DFT results

## NbCo2Fe (P4/mmm)
rVV10 results
remark: not the ground state
magnetocrystalline anisotropy per volume (positive for an easy axis): 0.108 MJ/m³
orbital moment of the most magnetic element: 0.064 μB
Poisson's ratio (Hill average): 0.332
longitudinal speed of sound in a polycrystal: 5.826 km/s
transverse speed of sound in a polycrystal: 2.923 km/s
elastic Debye temperature: 414.2 K